As on N's site next to Cd on Ga's site in wurtzite GaN [P63mc] (charge 0, spin 1/2, about Cs symmetry, nucleus: N with 4 Ga at 1.94 to 1.96 Å, 3.2 Å from the atom with the most spin, mean of 2 alike) was studied in DD-PBE0 on HSE06 geometries, where its a_iso(¹⁴N) equals 7.71 MHz, its ¹⁴N anisotropic hyperfine constant b (A∥ = a + 2b) equals 2.39 MHz, its ¹⁴N nuclear quadrupole coupling constant equals 0.47 MHz and its integrated spin magnetization in the atom's Voronoi volume equals 0.047 electrons.
Within PBEsol on HSE06 geometries, Ge on Al's site next to S on N's site in wurtzite AlN [P63mc] (charge +1, spin 1/2, about Cs symmetry, nucleus: N with 3 Al at 1.88 to 1.92 Å and 1 Ge at 1.90 Å, 1.9 Å from the atom with the most spin, mean of 2 alike) (remark: this charge is never the stable one) is found to have an a_iso(¹⁴N) of 47.8 MHz, a ¹⁴N anisotropic hyperfine constant b (A∥ = a + 2b) of 5.70 MHz, a ¹⁴N nuclear quadrupole coupling constant of 1.65 MHz and an integrated spin magnetization in the atom's Voronoi volume of 0.122 electrons.
Within PBEsol on HSE06 geometries, Mg on B's site next to N on B's site in h-BN [P63/mmc] (at the measured lattice, charge 0, spin 1/2, about C1 symmetry, nucleus: N with 1 N at 1.31 Å, 1 B at 1.44 Å and 1 Mg at 1.94 Å, 1.31 Å from the atom with the most spin) is found to have an a_iso(¹⁴N) of 3.45 MHz, a ¹⁴N anisotropic hyperfine constant b (A∥ = a + 2b) of 9.63 MHz and an integrated spin magnetization in the atom's Voronoi volume of 0.190 electrons.